Q: What does r²SCAN with semicore states give for a Ga atom (bonded to 4 O at 1.87 to 1.92 Å) in amorphous InGaZnO4 generated with a cooling rate of 270 K/ps (quenched sample no. 2, free of defects) (remark: such values missed their lab check; a learned potential made the glass)?
A: The ⁷¹Ga NMR quadrupolar coupling parameter C_Q is 13.5 MHz.